K2SnNbO6 (Fm-3m) / r²SCAN (remark: doubtful: two programs disagree under PBEsol) / ⟨d_NN⟩ (Sn site, 6-fold coordination) 2.062 Å
Ge₂HfO₈Sn (Cm) / HSE / ⟨d_NN⟩ (Sn site, 6-fold coordination) 2.051 Å
Mg2Sn4Te2SSe3 (Cm) / GGA-PBEsol / ⟨d_NN⟩ (Sn site, 6-fold coordination) 3.028 Å
CdS₆Sn₅ (C2/m) / HSE / ⟨d_NN⟩ (Sn site, 6-fold coordination) 2.923 Å